Within rev-vdW-DF2, the reaction Ti(N(CH3)2)(NH3)* → Ti(N(CH3)2)* + NH3* on N/Ti-terminated TiN(100) is found to have a length of the breaking Ti-N bond in the transition state of 3.09 Å, an absolute value of the transition-state imaginary frequency, frozen slab of 26 1/cm, a Q_ads^TS (Bader, net) of 0.44 e and a ZPE(TS) − ZPE(reactant state) of -0.01 eV.

the gas-phase ion-pair formation e⁻ + OsCp → Os⁺ + Cp⁻ + e⁻ was studied in B2GP-PLYP-D3(BJ)//ωB97X-D3(BJ) (remark: not checked against measurements; a structure keeps a stray imaginary mode), where its Eth (thermochemical, 0 K) equals 10.18 eV.

Within r²SCAN molecular dynamics, the recoil ejection of F from the surface of fluorinated MgO(111), with 13.1 bridging F per nm² (single trajectory, topmost F bonded to 3 Mg atoms of the slab and given 9.176 eV of kinetic energy along the outward normal, 0.91 nm² supercell, T = 0 K) (remark: the fragment may still share charge with the slab where its flight was stopped) is found to have a peak pull-back force F_max(F) of 3.62 eV/Å, a vertical distance risen by F at the point of strongest force of 0.89 Å, an ejection angle from the surface normal as the F clears the surface of 0 °, a lateral KE of the ejected F as it comes clear of 0.00 eV, an Ek(slab) when the F gets clear of the surface of 0.33 eV and a maximum atomic displacement in the slab as the F atom clears the surface of 0.20 Å.

Within DFT-LDA, wurtzite-structure AlN with 27.1% of its cation sites occupied by Sc ((0001)-oriented film at 0% biaxial strain, single Al35Sc13N48 special quasirandom structure) (remark: the same calculation in r2SCAN+rVV10 missed its lab check) is found to have a square of the thickness-mode electromechanical coupling factor kt of 20.0 %.

An O atom (neighbours Zn at 1.86 Å (which has 3 O), In at 2.15 Å (6 O), In at 2.17 Å (6 O), In at 2.31 Å (5 O); 2.54 Å from the defect) at an O vacancy (charge 0; the missing O was bonded to 2 In, 1 Ga and 1 Zn; nearest metals Ga at 1.7 Å, In at 2.1 Å, In at 2.4 Å, Zn at 2.7 Å and Zn at 2.9 Å) in amorphous In-Ga-Zn oxide (In:Ga:Zn = 2:1:3) was studied in HSE06 on r²SCAN geometries (remark: such values missed their lab check; a learned potential made the glass; it may ionize in a larger cell), where its oxygen-17 quadrupolar coupling C_Q equals 2.45 MHz and its η (EFG) equals 0.61.

TaBr* dissociation to Ta* and Br* on the Al-terminated Al3Ta(110) surface was studied in RPBE//rev-vdW-DF2, where its transition-state energy relative to the adsorbed reactant equals 0.98 eV.

the reaction Ti(N(CH3)2)3(Cp)* + H* → Ti(N(CH3)2)2(Cp)* + HN(CH3)2* on Al-terminated Al3Ti(110) was studied in rev-vdW-DF2 (remark: this method puts whole depositions too far uphill), where its reaction energy E_rxn, non-interacting separate adsorbates equals -1.39 eV.

V_O + H near the interface of a-Al2O3 on a-InGaZnO4 (0.7 Å from interface 2 on the amorphous InGaZnO4 side) was studied in HSE (remark: one site in one model; not checked against measurements), where its energy released on binding a free H atom, with the defect in charge state +1 both before and after equals 4.18 eV.

One CO molecule in SiO2 (amorphous, ordinary density, from bond switching) (bottleneck of one cell, ring = 8 Si + 8 O, d(bottleneck center–nearest atom) = 2.01 Å in the unperturbed host, guest–host d_min = 2.48 Å for C···O) was studied in r²SCAN on r²SCAN+rVV10 geometries (remark: not checked against measurements; the glass is a bond-switching model), where its permeation energy barrier ΔE_perm (top of the easiest pathway through the glass, with the free gas as zero) equals 1.16 eV and its energy barrier for diffusion along the easiest path through the glass (highest point minus lowest-energy site) equals 1.24 eV.

An O atom (bonded to 2 In and 1 Ga; 3.64 Å from the defect) at an O vacancy holding two H (charge +2; as one H on metal and a hydroxyl; the missing O was bonded to 3 In and 1 Ga; nearest metals In at 2.1 Å, Ga at 2.1 Å, In at 2.4 Å, In at 2.6 Å and In at 3.3 Å) in a-InGaO (In:Ga = 2:1) was studied in HSE06 on r²SCAN geometries (remark: such values missed their lab check; a learned potential made the glass), where its oxygen-17 quadrupolar coupling C_Q equals 5.39 MHz.

the reaction step from Zn(C2H5)* and MoOF4* to Zn(C2H5)F* and MoOF3* on the Mo(110) facet was studied in RPBE//rev-vdW-DF2 (remark: only an estimate, as no saddle converged), where its energy barrier measured from the isolated adsorbed reactants equals 0.99 eV.

the 180° domain wall on the (10-10) plane in wurtzite Al0.667Gd0.333N (zigzag IDB*, single disorder realization, 216 sites) was studied in r²SCAN+rVV10 (remark: not checked against measurements; the walls aren't all flat), where its EDW equals 108 mJ/m² and its average domain wall migration barrier per unit area for a one-step advance of a flat wall equals 380 mJ/m².